First-principles data

## K2CuVSe4 (Fddd), temperature: 300, doping: 20
a constant relaxation time in r²SCAN with spin-orbit coupling results
Seebeck coefficient with 10²⁰ electrons per cm³ at 300 K from the bands alone: -273 μV/K
Seebeck coefficient with 10²⁰ holes per cm³ at 300 K from the bands alone: 248 μV/K

## copper cadmium gallium telluride (CuCd<sub>2</sub>GaTe<sub>4</sub>) (I-42m, No. 121), temperature: 300, doping: 20
a constant relaxation time in r²SCAN with spin-orbit coupling results
Seebeck coefficient with 10²⁰ electrons per cm³ at 300 K from the bands alone: -55 μV/K
Seebeck coefficient with 10²⁰ holes per cm³ at 300 K from the bands alone: 112 μV/K

## InSbSi2Te6 (R3), temperature: 300, doping: 20
a constant relaxation time in r²SCAN with spin-orbit coupling results
Seebeck coefficient with 10²⁰ electrons per cm³ at 300 K from the bands alone: -140 μV/K
Seebeck coefficient with 10²⁰ holes per cm³ at 300 K from the bands alone: 237 μV/K

## chalcopyrite BeGeAs<sub>2</sub>, temperature: 300, doping: 20
a constant relaxation time in r²SCAN with spin-orbit coupling results
Seebeck coefficient with 10²⁰ electrons per cm³ at 300 K from the bands alone: -84 μV/K
Seebeck coefficient with 10²⁰ holes per cm³ at 300 K from the bands alone: 95 μV/K

## cesium yttrium mercury telluride (CsYHgTe<sub>3</sub>) (Cmcm, No. 63), temperature: 300, doping: 20
a constant relaxation time in r²SCAN with spin-orbit coupling results
Seebeck coefficient with 10²⁰ electrons per cm³ at 300 K from the bands alone: -87 μV/K
Seebeck coefficient with 10²⁰ holes per cm³ at 300 K from the bands alone: 84 μV/K